Compound & Symmetry & System & Theory & Remark & Result & experiment \\
\hline
coesite (SiO2) & - & (001) surface & DFT (r2SCAN) & may be polar & surface energy 2.2 J/m2 & SiO2 (phase not stated): mean surface energy 0.287 J/m² \\
GeV3O9 & P4/ncc & - & r2SCAN+U & - & density 3.37 g/cm³; energy above competing phases 35 meV/atom & - \\
antiperovskite ZnMn3N & - & - & DFT (r2SCAN) & the magnetic order is undecided & net moment 0.0 μB/atom & - \\
Y3Ni6Zn5 & Immm & - & DFT (r2SCAN) & - & net moment 0.0 μB/atom & - \\
Zn2CaN2 & P-3m1 & - & derived from r2SCAN and from AFQMC on cohesion (with the RPA's size correction) & - & cohesive energy by AFQMC per volume 0.2773 eV/Å³ & - \\
Ba2NO6H3 & P-62m & - & rev-vdW-DF2 & - & energy of formation -1.7 eV/atom & - \\
Cd4ZnS5 & R3m & - & GW (G0W0@HSE06) & - & computed band gap 2.7 eV & - \\
GaInMgO4 & Imma & - & DFT (r2SCAN) & - & energy of formation -2.2 eV/atom & - \\
δ′-SrSiO3 & P21/c & (001) surface & DFT (r2SCAN) & - & surface energy 0.8 J/m2 & - \\
CrCeN2 & Pnma & - & DFT (r2SCAN) & - & density 7.50 g/cm³; energy above competing phases 41 meV/atom; cohesive energy 5.54 eV/atom & - \\
Al5Ni2Hf & I4/mmm & - & DFT (r2SCAN) & - & volume 14 Å³/atom & - \\
MgBe2H6 & Ibam & - & hybrid DFT (HSE06) & - & computed least direct gap 6.16 eV & - \\
CoHfGe & Pnma & - & DFT (r2SCAN) & - & largest atomic moment 1.01 μB; magnetisation 0.24 T; size of the spin polarisation at Fermi level 18 %; lead of parallel spins over the best other order 9 meV per magnetic atom & - \\
Rb2Ca(TeO3)2 & R-3m & - & DFT (r2SCAN) & - & volume 19 Å³/atom & - \\
Ni2ThH6 & P6/mmm & - & DFT (r2SCAN) & - & bulk modulus 129 GPa & - \\
TaTiTe4 & P-3m1 & - & r2SCAN+rVV10 & - & lowest plasma frequency of any direction 1.33 eV; highest plasma frequency of any direction 3.94 eV; plasma frequency along a 3.94 eV; plasma frequency along b 3.94 eV; plasma frequency along c 1.33 eV; root-mean-square Fermi velocity 4.31 10⁵ m/s & - \\